Calculated properties

Y5Rh2Pd in Fmmm, neutral Rh-on-Y antisite (9-fold site), 32-atom cell, from the pure elements by HSE06 hybrid DFT (remark: doubtful: it includes the strain energy of another functional's geometry) -> defect formation energy 0.2 eV
tetragonal SrMgGaGe<sub>2</sub> in I-4m2, no. 119, Vac<sub>Mg</sub><sup>0</sup>, 25-atom cell, from the pure elements by r2SCAN meta-GGA -> defect formation energy 1.2 eV
Mg5CuNi2O8 in P4/mmm, neutral O vacancy (next to 2 Mg and 4 Ni), 32-atom cell, from the pure elements by GGA-PBEsol (remark: doubtful) -> defect formation energy 3.0 eV
trigonal MoCrC in P3m1, no. 156, Cr<sub>i</sub><sup>0</sup>, 27-atom cell, from the pure elements by GGA-PBEsol -> defect formation energy 4.7 eV
rhombohedral Mg<sub>4</sub>Ag<sub>3</sub>Sn in R-3m, no. 166, Mg<sub>Sn</sub><sup>0</sup>, 32-atom cell, from the pure elements by r2SCAN meta-GGA -> defect formation energy 0.2 eV
orthorhombic Ta<sub>7</sub>Mo in Pmmm, no. 47, Mo<sub>Ta</sub><sup>0</sup> (site 4 of 5), 32-atom cell, Mo-rich by HSE06 hybrid DFT (remark: doubtful: it includes the strain energy of another functional's geometry) -> defect formation energy -0.2 eV
hexagonal ZrCuAl in P-6m2, no. 187, Vac<sub>Zr</sub><sup>0</sup> (site 2 of 2), 36-atom cell, from the pure elements by DFT-LDA (remark: doubtful: it includes the strain energy of another functional's geometry) -> defect formation energy 3.5 eV
cubic ZrZn<sub>3</sub> in Pm-3m, no. 221, Zn<sub>Zr</sub><sup>0</sup>, 32-atom cell, Zr-rich by AM05 (remark: doubtful: it includes the strain energy of another functional's geometry) -> defect formation energy 2.2 eV
orthorhombic MgSn<sub>2</sub>O<sub>3</sub> in Pmmn, no. 59, Vac<sub>Mg</sub><sup>0</sup>, 24-atom cell, from the pure elements by SevenNet-l3i5+D3(BJ) (machine-learned potential) -> defect formation energy 4.0 eV
cubic Fr<sub>2</sub>PdBr<sub>6</sub> in Fm-3m, no. 225, Vac<sub>Br</sub><sup>0</sup>, 36-atom cell, from the pure elements by HSE06 hybrid DFT (remark: doubtful: it includes the strain energy of another functional's geometry) -> defect formation energy 0.5 eV
Cd2HgTe3 in C2, neutral Cd interstitial, 24-atom cell, from the pure elements by r2SCAN+SOC (remark: doubtful: it includes the strain energy of another functional's geometry) -> defect formation energy 0.9 eV
tetragonal Ti<sub>8</sub>N<sub>4</sub>O in P-4m2, no. 115, Vac<sub>N</sub><sup>0</sup> (site 3 of 3), 26-atom cell, from the pure elements by PET-OMat-S (machine-learned potential) -> defect formation energy 4.0 eV
GaAl3P2As2 in Amm2, neutral Al vacancy (site 2 of 2), 32-atom cell, from the pure elements by GGA-PBEsol -> defect formation energy 4.3 eV
tetragonal Pd<sub>6</sub>AuAg in P4/mmm, no. 123, Ag<sub>Au</sub><sup>0</sup>, 32-atom cell, from the pure elements by r2SCAN+SOC (remark: doubtful: it includes the strain energy of another functional's geometry) -> defect formation energy 0.1 eV
In2Ga5As6Sb in Imm2, neutral As vacancy (site 2 of 6), 28-atom cell, from the pure elements by GGA-PBEsol -> defect formation energy 2.3 eV
BaHf4S8 in R-3m, neutral Hf interstitial, 26-atom cell, from the pure elements by HSE06 hybrid DFT (remark: doubtful: it includes the strain energy of another functional's geometry) -> defect formation energy 1.9 eV
Sr4Mg3Al in P4/mmm, neutral Mg vacancy (14-fold site), 32-atom cell, from the pure elements by PET-MAD-S 1.6 (machine-learned potential) -> defect formation energy 0.5 eV
monoclinic AgCd<sub>3</sub>PS<sub>6</sub> in Cc, no. 9, Li<sub>i</sub><sup>0</sup>, 44-atom cell, from the pure elements by PET-OMat-S (machine-learned potential) -> defect formation energy -1.4 eV
hexagonal SrRh<sub>4</sub>Ga<sub>6</sub> in P-6m2, no. 187, Vac<sub>Ga</sub><sup>0</sup> (4-fold site), 33-atom cell, from the pure elements by GGA-PBEsol -> defect formation energy 2.0 eV
MgZr3O in Pm-3m, neutral Zr-on-Mg antisite, 35-atom cell, from the pure elements by GGA-PBEsol -> defect formation energy -0.4 eV
Hf4Se7Te in P3m1, neutral Se vacancy (site 7 of 7), 36-atom cell, from the pure elements by optB88-vdW (remark: doubtful: it includes the strain energy of another functional's geometry) -> defect formation energy 3.9 eV
tetragonal La<sub>2</sub>Pd<sub>4</sub>Ge<sub>3</sub>Si in P-4m2, no. 115, Vac<sub>Ge</sub><sup>0</sup> (5-fold site), 30-atom cell, from the pure elements by PET-OMAD-S (machine-learned potential) -> defect formation energy 2.2 eV
orthorhombic BaZnGa in Pnma, no. 62, Vac<sub>Zn</sub><sup>0</sup>, 24-atom cell, from the pure elements by GGA-PBEsol -> defect formation energy 0.9 eV
tetragonal Ca<sub>2</sub>CoPt<sub>3</sub>Si<sub>4</sub> in P-4m2, no. 115, Vac<sub>Si</sub><sup>0</sup> (site 2 of 3), 30-atom cell, from the pure elements by BEEF-vdW (remark: doubtful: it includes the strain energy of another functional's geometry) -> defect formation energy 0.8 eV
triclinic La<sub>3</sub>Ga<sub>3</sub>Al in P-1, no. 2, Vac<sub>La</sub><sup>0</sup> (next to 7 Ga and 4 La), 28-atom cell, from the pure elements by MACE-MPA-0 (machine-learned potential) -> defect formation energy 2.5 eV
tetragonal VFe<sub>2</sub>Pt<sub>9</sub> in P4/mmm, no. 123, neutral vanadium antisite on the platinum site (site 1 of 4), 48-atom cell, from the pure elements by GGA-PBEsol (remark: doubtful) -> defect formation energy -0.7 eV
LaIr2Ga2 in P4/nmm, neutral Ir-on-La antisite, 30-atom cell, from the pure elements by GGA-PBEsol -> defect formation energy 5.3 eV
tetragonal SrAl<sub>2</sub>Te<sub>4</sub> in I422, no. 97, Vac<sub>Al</sub><sup>0</sup>, 28-atom cell, from the pure elements by r2SCAN meta-GGA -> defect formation energy 3.5 eV
monoclinic CaLa<sub>5</sub>Au<sub>6</sub> in C2/m, no. 12, Vac<sub>Au</sub><sup>0</sup> (next to 6 Au, 2 Ca and 6 La), 24-atom cell, from the pure elements by r2SCAN meta-GGA -> defect formation energy 1.8 eV
tetragonal Ba<sub>2</sub>Pd<sub>3</sub>AgSb<sub>4</sub> in P-4m2, no. 115, Vac<sub>Sb</sub><sup>0</sup> (site 1 of 3), 30-atom cell, from the pure elements by r2SCAN meta-GGA -> defect formation energy 1.3 eV
rhombohedral La<sub>6</sub>Rh<sub>2</sub>CoPt in R3, no. 146, H<sub>i</sub><sup>0</sup>, 30-atom cell, from the pure elements by PET-OMat-S (machine-learned potential) -> defect formation energy -0.6 eV
hexagonal Hf<sub>2</sub>GaN in P6<sub>3</sub>/mmc, no. 194, O<sub>i</sub><sup>0</sup>, 32-atom cell, from the pure elements by HSE06 hybrid DFT (remark: doubtful: it includes the strain energy of another functional's geometry) -> defect formation energy -2.7 eV